DFT results

compound  case  functional  remark  bond dissociation energy at 0 K [eV]
gas-phase dissociation AlCl2(NHMe) → AlCl(NHMe) + Cl  -  ωB97M-V//ωB97X-D3(BJ)  not checked against measurements  5.19
the gas-phase dissociation MoCp(OH) → Mo(OH) + Cp  -  ωB97M-V//ωB97X-D3(BJ)  not checked against measurements  4.10
gas-phase dissociation LaHEt2 → LaHEt + C2H5  -  B2GP-PLYP-D3(BJ)//ωB97X-D3(BJ)  not checked against measurements  2.66
cleavage of the CH$_{2}$ICF$_{2}$–F bond in gas-phase CF$_{3}$CH$_{2}$I  parent molecule: 1,1,1-trifluoro-2-iodoethane  ωB97M-V//ωB97X-D3(BJ)  not checked against measurements  5.23
cleavage of the HfCl–F bond in gas-phase HfFCl  -  ωB97M-V//ωB97X-D3(BJ)  not checked against measurements  6.81
gas-phase dissociation HNsBu2 → CH3CH2CHNHCH(CH3)CH2CH3 + CH3  parent molecule: di-sec-butylamine  B2GP-PLYP-D3(BJ)//ωB97X-D3(BJ)  not checked against measurements  3.30
gas-phase RuF2(OH) fragmentation yielding RuF2 and OH  -  B2GP-PLYP-D3(BJ)//ωB97X-D3(BJ)  not checked against measurements  2.40
gas-phase dissociation SnMe3(OMe) → SnMe2(OMe) + CH3  -  ωB97M-V//ωB97X-D3(BJ)  not checked against measurements  2.94